Calculated properties

RuPd16Si15 [Cm], dilute Ru solute by DFT (r2SCAN) (remark: with the Ru on Pd) → dopant solution energy -1.57 eV, dissolution energy per dopant atom at saturation 0.13 eV, solute misfit volume ΔV -2.8 Å3, solute-vacancy binding energy -0.43 eV
orthorhombic LaYO₃ by DFT (r2SCAN) → formation enthalpy -3.77 eV atom⁻¹
Bi3AsTe6 [P21/m] by HSE06+D3 → magnetic moment per atom 0.00 μB/atom
1T-NbTe₂ by vdW-DF3-opt2 → crystal density 7.33 g/cm³, energy above the convex hull of competing phases 42 meV per atom, D(EF) 0.73 per eV per atom [measured: NbTe2 (C2/m): density 7.6 g/cm³]
Ba₇Ta₁₆VO₄₈ [P-31m] by r2SCANh (remark: the magnetic order is undecided) → magnetic moment per atom 0.04 μB/atom
V₃B₄ (015) surface [Immm] by DFT (r2SCAN) → surface energy γ 3.31 J/m^2
Hg2Cd2ZnTe5 [I-4m2], (100) surface by r2SCAN+rVV10 → semilocal ionization energy 5.15 eV, semi-local DFT electron affinity (EA) 4.59 eV
SrZrNi₂As₂ [P6₃/mmc] by DFT (r2SCAN) → crystal elongation from the Wulff construction 1.08, flatness of the equilibrium crystal shape 1, fractional area of the dominant set of symmetry-equivalent faces on the Wulff polyhedron 40 %, ⟨γ⟩_Wulff 1.185 J/m^2, formation energy of a 5-nanometer particle -0.776 eV atom⁻¹, ECS sphericity 0.95
Ba₇LuAl₁₆O₃₂ [P1] by DFT (r2SCAN) (remark: the magnetic order is undecided) → magnetic moment per atom 0.02 μB/atom
PtGaSn [F-43m] by r2SCAN+rVV10 → mean atomic volume 19.8 Å3/atom
La₂Fe₂Co₁₅ [R-3m] by DFT (r2SCAN) → elastic shear modulus 47 GPa, Young's modulus of elasticity 127 GPa
Mg₆Ni (010) surface [P-1], ISPIN = 1 by DFT (r2SCAN) → surface energy γ 0.78 J/m^2